Computed values

Compound	Space group	Case	Functional	Substitution energy [eV]
α-CuInSe2	-	Mn replacing Cu (MnCu), 1 in every 8 substituted	SevenNet-l3i5 (machine-learned potential)	0.0
Ca3Ru4Ge4	I-43m	Si replacing Ge (SiGe), 1 in every 12 substituted	r2SCAN	-0.4
La2RhSi3	P6/mmm	Ge replacing Si (GeSi), 1 in every 12 substituted	HSE06	0.1
Sc2RhGa8	Cmmm	Ta substituting for Sc, 1 in 6	PBEsol	1.9